DFT results

## Rb3AgSn4 (space group Pmmn)
GGA-PBE results
magnetic moment: 0.0 μB/atom